DFT results

(101) surface of α-cristobalite SiO2 with 4.9 Q³ silanols/nm², band of the bend of OH bonded to Hf and Si (one mode per cell) at the reacting site before the step O-HfI3* + H2O → O-HfI2(OH)* + HI (earlier: HfI4 binds at O-H and loses I as HI), slab model with a cell area of 1.6 nm² by GGA-PBEsol (remark: not checked against measurements) => infrared intensity per cell for polarization perpendicular to the surface 110 km/mol